formula; space group; theory; result; experimental value
Nd2Mn3Cu9P7; P-6; r2SCAN meta-GGA; "optical reflectivity R at 450 nm 47 %; optical reflectivity R at 550 nm 50 %; optical reflectivity R at 633 nm 50 %; optical reflectivity R at 650 nm 50 %"; -
Cs2Pm2PuS6; C2/m; r2SCAN+rVV10 shifted to the HSE06 gap; "long-wavelength index of refraction 2.13; high-frequency dielectric constant 4.56; n(589 nm) 2.27; double refraction at long wavelengths 0.184; Δn at 589 nm 0.276; direct absorption edge (α = 1 μm⁻¹) 2.52 eV"; -
SrHf7O15; P1; HSE06 hybrid DFT; computed band gap 5.9 eV; -
SmScO3; Pnma; r2SCAN meta-GGA; "conduction-band effective mass along b 1.4 m0; electron m* (∥ a) 2.8 m0; electron effective mass along c 4.1 m0"; -
LiBa3RuIrO9; P63mc; r2SCAN meta-GGA; "size of the spin moment per ruthenium atom with spin-orbit interaction included 1.29 μ_B; size of the spin moment per iridium atom with spin-orbit interaction included 0.93 μ_B; net μ_spin (SOC) 0.12 μB per formula unit"; -
CePd2In4; Pnma; r2SCAN meta-GGA; net magnetic moment μ 0.0 μB per atom; -
Ca5Mg3; Cmmm; r2SCAN meta-GGA; "width of the hyperbolic region 0.00 eV; average interband ε₂ between 800 and 2500 nm 31"; -
AlAsSe4; C2/c; r2SCAN+rVV10; "EFG tensor eigenvalue Vzz for Al 0.65 ×10²¹ V/m²; Al-site field-gradient asymmetry parameter 0.97; absolute value of the nuclear quadrupole coupling constant of aluminum 2.32 MHz; highest nuclear quadrupole resonance frequency of aluminum 0.616 MHz; EFG tensor eigenvalue Vzz for As 1.29 ×10²¹ V/m²; As-site field-gradient asymmetry parameter 0.40"; -
YScBiTe; R3m; r2SCAN+rVV10; "EFG tensor eigenvalue Vzz for Bi 5.85 ×10²¹ V/m²; Bi-site field-gradient asymmetry parameter 0.00; absolute value of the nuclear quadrupole coupling constant of bismuth 59.7 MHz; highest nuclear quadrupole resonance frequency of bismuth 9.95 MHz; EFG tensor eigenvalue Vzz for Te 0.32 ×10²¹ V/m²; Te-site field-gradient asymmetry parameter 0.00"; -
ScZn8; I4/mmm; r2SCAN meta-GGA; "optical reflectivity R at 450 nm 68 %; optical reflectivity R at 550 nm 71 %; optical reflectivity R at 633 nm 75 %; optical reflectivity R at 650 nm 76 %"; -
RbNa2LiH4; Cmcm; r2SCAN meta-GGA; "absolute value of the nuclear quadrupole coupling constant of sodium 0.114 MHz; highest nuclear quadrupole resonance frequency of sodium 0.060 MHz; EFG tensor eigenvalue Vzz for Li 0.115 ×10²¹ V/m²; Li-site field-gradient asymmetry parameter 0.71; absolute value of the nuclear quadrupole coupling constant of lithium 0.111 MHz; highest nuclear quadrupole resonance frequency of lithium 0.060 MHz"; -
GdNpO4; P4/mmm; r2SCAN+U; cell volume per atom 13 Å^3/atom; -
Ca2MgGeN; P4/mmm; r2SCAN meta-GGA; "average Bader charge of Ca 1.37 e; average Bader charge of Mg 1.58 e; average Bader charge of Ge -2.08 e; average Bader charge of N -2.25 e"; -
BaCo(SeO3)2; C2/c; r2SCAN+U; electron effective mass 8.00 m0; -
Tl2TcCl6; P-3m1; r2SCAN+rVV10; electron effective mass 3.30 m0; -
Ca2SiO4; C2/c; r2SCAN meta-GGA; "formation energy relative to the convex hull 52 meV per atom; E_coh per atom 6.16 eV atom⁻¹; ρ 3.03 g/cm3"; Ca2SiO4 (β, larnite, P21/c): density 3.338 g/cm³ (X-ray density)
Fe7Ni3; C2/m; r2SCAN meta-GGA; "magnetization 2.23 T; spin polarization at EF -60 %"; Fe0.7Ni0.3 (alloy): saturation moment per atom 2.272 μB (2 K, mean moment, mainly bcc with minor fcc before annealing)
Ba2Mg3In5; P-4m2; r2SCAN meta-GGA; "n(Ba 5p) per atom summed over filled states 6.0; occupied Ba 5p band center relative to the Fermi level -13.84 eV; n(In 5s) per atom summed over filled states 1.3; occupied In 5s band center relative to the Fermi level -5.55 eV; n(In 5p) per atom summed over filled states 2.9; occupied In 5p band center relative to the Fermi level -1.90 eV"; -
CsFeZrSe3; P21/m; r2SCAN+rVV10 shifted to the HSE06 gap; "long-wavelength index of refraction 2.78; high-frequency dielectric constant 7.74; n(589 nm) 3.16; double refraction at long wavelengths 0.565; Δn at 589 nm 1.175; direct absorption edge (α = 1 μm⁻¹) 0.96 eV"; -
Er2Al; Pnma; r2SCAN meta-GGA; "CIELAB lightness L* 78; a* coordinate in CIELAB color space -2; yellowness (b*) 3; chroma in the CIE L*a*b* colour space 4"; -
GaRuO4; P21/c; r2SCAN meta-GGA; "conduction-band effective mass 11° off the bc-plane normal 1.2 m0; conduction-band effective mass along b 4.8 m0; electron effective mass along a direction 11° from [001] 5.1 m0"; -
LaCrSnO6; P-31c; r2SCAN+U; "absolute value of the nuclear quadrupole coupling constant of oxygen 2.32 MHz; highest nuclear quadrupole resonance frequency of oxygen 0.619 MHz"; -
Tb(SO4)F·H2O; P21/c; r2SCAN shifted to the HSE06 gap; "589 nm refractive index along an indicatrix axis inclined at 44° to a 1.62; refractive index n for 589 nm light polarised at 27° to the c axis 1.65; refractive index along the b axis at 589 nm 1.66"; -
CaScIr; P4/nmm; r2SCAN meta-GGA; "real relative permittivity (n² − k²) at 633 nm -6.2; dielectric loss factor ε″ at 633 nm wavelength 10"; -
Na2SrNpCl8; P2/m; r2SCAN+rVV10; electron effective mass 18.00 m0; -
Y3Mg3PdAg2; P-62m; r2SCAN meta-GGA; "C11 86.0 GPa; C12 51.0 GPa; C13 59.8 GPa; C33 76.3 GPa; C44 27.1 GPa"; -
SrTa4S8; P-1; r2SCAN+rVV10; "average Bader charge of Sr 1.52 e; average Bader charge of Ta 1.75 e; average Bader charge of S -1.06 e"; -
AgPdZr2F11; C2/m; r2SCAN meta-GGA; net magnetic moment μ 0.0 μB per atom; -
NaTl3Cu4Te2O12; C2/m; r2SCAN shifted to the HSE06 gap; "589 nm refractive index along an indicatrix axis inclined at 4° to a 2.06; refractive index along the b axis at 589 nm 2.19; n(589 nm) nearly ⊥ ab 2.30"; -
Mg2AgAu2; C2/m; r2SCAN meta-GGA; average interband ε₂ between 800 and 2500 nm 28; -
Hf4GeSi; I422; r2SCAN meta-GGA; "abs. cross section per particle volume (small sphere in water, 400–700 nm) 13 μm²/μm³; abs. cross section per particle volume (small sphere in water, 700–1350 nm) 5.4 μm²/μm³"; -
YZr2B6; P6/mmm; r2SCAN meta-GGA; cell volume per atom 11 Å^3/atom; -